Simulation summary

rev-vdW-DF2 gives the reaction RhCp(CO)2* → Rh(CO)2* + (Cp)* on Si-terminated MnP-type RhSi(011) (axes b < a < c) (remark: this method missed its lab check; the saddle is mainly another motion than the bond's breaking) a transition-state energy relative to the adsorbed reactant of 0.34 eV and a transition-state energy referenced to the vapor-phase reactant of -1.63 eV.

r²SCAN gives the perfect 60° dislocation in cubic CdTe in #216 (Burgers vector 1/2⟨110⟩, line along ⟨110⟩, glide plane (111), core structure: glide set, with a 5/7 ring and a single period, dipole array with cores 22 Å apart) (remark: not checked against measurements) a d$_{min}$(Cd-Te) at the Cd core of 2.78 Å, a maximum Cd–Te bond length at the Cd core of 3.03 Å and a Cd-Cd bond length at the Cd core of 2.65 Å.

LAK on r2SCAN geometries gives an In atom (bonded to 4 O at 1.99 to 2.11 Å) in amorphous InGaZnO_x (In/Ga/Zn molar ratio 1/1/2) (defect-free, melt-quenched sample 1) (remark: such values missed their lab check, which had only other elements; a learned potential made the glass) a ¹¹⁵In C_Q of -332 MHz.

rev-vdW-DF2 gives H/Al$_{3}$Sc(111) (Al–Sc-terminated surface) (H adlayer at 10.3 at./nm² (9 at./cell), energetically preferred site of the most weakly held atom, rest of the layer still on the surface) a H vib. freq. (fixed host, min. of 3 modes) of 507 cm-1, a vibrational wavenumber of H in the frozen host (intermediate mode of three) of 860 cm-1 and a H vibrational frequency (highest of three modes, frozen lattice) of 983 cm-1.

LAK on r2SCAN geometries gives an O atom (bonded to 2 Ga and 1 Zn; 2.64 Å from the defect) at an O vacancy (charge +2; the missing O was bonded to 3 Ga; nearest metals Ga at 2.0 Å, Ga at 2.1 Å, Ga at 2.2 Å, Ga at 2.9 Å and Ga at 3.5 Å) in amorphous InGaZnO_x (In/Ga/Zn molar ratio 1/4/1) (remark: such values missed their lab check; a learned potential made the glass; includes a lasting rearrangement of the glass) an oxygen-17 quadrupolar coupling C_Q of 5.12 MHz.

r2SCAN-D4//ωB97X-D3(BJ) gives the gas-phase dissociation SiMe3Cl → SiMe2Cl + CH3 (remark: not checked against measurements) a BDE(0 K) of 3.64 eV.

HSE06 (partly with r2SCAN force constants) + T-matrix and Boltzmann transport gives the Na$_\text{i}$ defect in Si-I (charge state +1, free-carrier scattering neglected, defect concentration 1 × 10²⁰ cm⁻³, T = 300 K, RTA) (remark: the same calculation in r2SCAN missed its lab check on dopants that give free carriers) a phonon frequency at 50% cumulative lattice thermal conductivity of 1.9 THz and a phonon MFP Λ at κ$_{cum}$/κ$_{L}$ = 50% of 1300 nm.

PBEsol at r2SCAN's lattice predicts that Sr on Hf's site next to interstitial H in monoclinic HfO2 in P21/c (charge -1, C1 symmetry, local vibrational mode: the highest of 2, mainly a stretch of O-H) has an ω$_{harm}$ of 3388 cm-1.